Computed values

compound; symmetry; method; remark; reaction energy ΔE_r for decomposition yielding solid Mg [eV per Mg atom]
Mg2Rh3Si; #166; DFT-r2SCAN; the crystal is unstable; 0.41
Mg3NbRh4; #47; DFT-r2SCAN; the crystal is unstable; 0.57